First-principles data

Formula	Symmetry	Method	Result
Ba1 I1 S1	C2/m	r2SCAN+rVV10	first-neighbor distance r(S–S) 2.10 Å; first-neighbor distance r(Ba–S) 3.12 Å; first-neighbor distance r(Ba–I) 3.45 Å
Ag7 O48 V18	P1	r2SCAN+U	first-neighbor distance r(V–O) 1.60 Å; first-neighbor distance r(Ag–O) 2.22 Å
Ga4 Ir2 Pd1 Sr1	R-3m	r²SCAN	first-neighbor distance r(Ir–Ga) 2.56 Å; first-neighbor distance r(Pd–Ga) 2.59 Å; first-neighbor distance r(Sr–Ga) 3.19 Å
Al9 Ca2 Pt3	C2/c	r²SCAN	first-neighbor distance r(Pt–Al) 2.57 Å; first-neighbor distance r(Ca–Al) 3.03 Å
C14H13BrO4	P-1	r2SCAN+rVV10	first-neighbor distance r(C–H) 1.08 Å; first-neighbor distance r(C–O) 1.21 Å; first-neighbor distance r(C–C) 1.33 Å; first-neighbor distance r(C–Br) 1.90 Å
Cr5Rh6Al	Immm	r²SCAN	first-neighbor distance r(Rh–Al) 2.52 Å; first-neighbor distance r(Cr–Rh) 2.56 Å
Sr3Mg4In4	Immm	r²SCAN	first-neighbor distance r(In–In) 2.98 Å; first-neighbor distance r(Mg–In) 2.98 Å; first-neighbor distance r(Sr–In) 3.51 Å
Ca2Ni3RhP4	P-4m2	r²SCAN	first-neighbor distance r(Ni–P) 2.26 Å; first-neighbor distance r(Rh–P) 2.38 Å; first-neighbor distance r(Ca–P) 3.00 Å
Cs2 Fe1 Ni1 S4	Fddd	r2SCAN+rVV10	first-neighbor distance r(Ni–S) 2.20 Å; first-neighbor distance r(Fe–S) 2.21 Å; first-neighbor distance r(Cs–S) 3.54 Å
Ni5 Ta1	Cmmm	r²SCAN	first-neighbor distance r(Ni–Ni) 2.46 Å; first-neighbor distance r(Ta–Ni) 2.52 Å
C20H14N4O4	P-1	r2SCAN+rVV10	first-neighbor distance r(C–H) 1.08 Å; first-neighbor distance r(O–N) 1.23 Å; first-neighbor distance r(C–N) 1.28 Å; first-neighbor distance r(C–C) 1.38 Å
B2 MnRh	-	r²SCAN	first-neighbor distance r(Mn–Rh) 2.63 Å
CoC6O2N6H8	C2/m	r2SCAN+rVV10	first-neighbor distance r(O–H) 0.98 Å; first-neighbor distance r(C–H) 1.09 Å; first-neighbor distance r(C–N) 1.16 Å; first-neighbor distance r(Co–O) 2.04 Å
TiTaC	P3m1	r²SCAN	first-neighbor distance r(Ti–C) 2.13 Å; first-neighbor distance r(Ta–C) 2.18 Å
Br7 Cs1 Nb3 S1	P2_1/c	r2SCAN+rVV10	first-neighbor distance r(Nb–S) 2.37 Å; first-neighbor distance r(Nb–Br) 2.58 Å; first-neighbor distance r(Cs–Br) 3.55 Å
Ga4 La3 Rh4	C2/m	r²SCAN	first-neighbor distance r(Rh–Ga) 2.46 Å; first-neighbor distance r(La–Rh) 3.22 Å
Cd1 Ni4 Y1	F-43m	r²SCAN	first-neighbor distance r(Ni–Ni) 2.44 Å; first-neighbor distance r(Ni–Cd) 2.89 Å; first-neighbor distance r(Y–Ni) 2.89 Å
Co1 Mn3 Pt12	P4/mmm	r²SCAN	first-neighbor distance r(Co–Pt) 2.74 Å; first-neighbor distance r(Pt–Pt) 2.74 Å; first-neighbor distance r(Mn–Pt) 2.75 Å
O12 Pb1 Pu3 Tl4	Im-3m	r²SCAN	first-neighbor distance r(Pu–O) 1.89 Å; first-neighbor distance r(Pb–O) 2.45 Å; first-neighbor distance r(Tl–O) 3.08 Å
Mo2 Ru1 Ti2	I4/mmm	r²SCAN	first-neighbor distance r(Mo–Mo) 2.65 Å; first-neighbor distance r(Ti–Ru) 2.67 Å
Cs2 S5 Si2	C2/c	r2SCAN+rVV10	first-neighbor distance r(Si–S) 2.03 Å; first-neighbor distance r(Cs–S) 3.42 Å
Zr2AlN	P63/mmc	r²SCAN	first-neighbor distance r(Zr–N) 2.27 Å; first-neighbor distance r(Zr–Al) 2.98 Å
Au4 Pd2 Sr1	I4/mmm	r²SCAN	first-neighbor distance r(Pd–Pd) 2.72 Å; first-neighbor distance r(Au–Au) 2.78 Å; first-neighbor distance r(Sr–Au) 3.01 Å
Nb1 Sc2 Zn1	P4/mmm	r²SCAN	first-neighbor distance r(Sc–Zn) 2.89 Å; first-neighbor distance r(Sc–Nb) 3.07 Å
Sc2 Te4 Y1	C2/m	r2SCAN+rVV10	first-neighbor distance r(Sc–Te) 2.90 Å; first-neighbor distance r(Y–Te) 3.04 Å
Cu4 Rh3 Zr2	C2/m	r²SCAN	first-neighbor distance r(Cu–Cu) 2.61 Å; first-neighbor distance r(Rh–Rh) 2.64 Å; first-neighbor distance r(Zr–Rh) 2.64 Å; first-neighbor distance r(Rh–Cu) 2.66 Å
Bi1 Br6 Rh1	C2	r2SCAN+rVV10	first-neighbor distance r(Rh–Br) 2.50 Å; first-neighbor distance r(Bi–Br) 2.84 Å
Cd1 Cl6 Cs4	R-3c	r2SCAN+rVV10	first-neighbor distance r(Cd–Cl) 2.67 Å; first-neighbor distance r(Cs–Cl) 3.36 Å
In2 La1 Pd8	C2/m	r²SCAN	first-neighbor distance r(Pd–In) 2.70 Å; first-neighbor distance r(Pd–Pd) 2.73 Å; first-neighbor distance r(La–Pd) 2.86 Å
Y2NiCu	Amm2	r²SCAN	first-neighbor distance r(Ni–Cu) 2.60 Å; first-neighbor distance r(Y–Cu) 2.83 Å; first-neighbor distance r(Y–Ni) 2.83 Å
Al1 Cu2 F6	Pnnm	r2SCAN+U	first-neighbor distance r(Al–F) 1.81 Å; first-neighbor distance r(Cu–F) 1.99 Å
C8H20ClCrNO3	C2	r2SCAN+rVV10	first-neighbor distance r(H–C) 1.09 Å; first-neighbor distance r(N–C) 1.51 Å; first-neighbor distance r(Cr–O) 1.60 Å; first-neighbor distance r(Cr–Cl) 2.18 Å